Simulation summary

interstitial O near the interface of orthorhombic Hf0.5Zr0.5O2(100) on amorphous SiO2, 1.0 Å into the amorphous SiO2 from interface 2, bonded to 1 O at charge +2, bonded to 1 Hf + 1 Si at charge -2
functional: TASK
remark: one site in one model; a metastable level in HSE06; includes a wider rearrangement of the stack; the same calculation in HSE06 missed its lab check
(+1/0) charge transition level above the VBM of orthorhombic Hf0.5Zr0.5O2: 2.29 eV

interface-adjacent O vacancy for o-Hf0.5Zr0.5O2(100) on a-Al2O3, 2.3 Å from interface 1 in a-Al2O3, coordinated by 3 Al
functional: HSE06 hybrid DFT
remark: one site in one model; a metastable level; this method missed its lab check
(+1/0) charge transition level above the VBM of orthorhombic Hf0.5Zr0.5O2: 3.58 eV
(+1/0) defect level below EC of o-Hf0.5Zr0.5O2: 1.99 eV
Et − Ev (+1/0), a-Al2O3: 3.17 eV
EC − Et (+1/0, a-Al2O3): 2.27 eV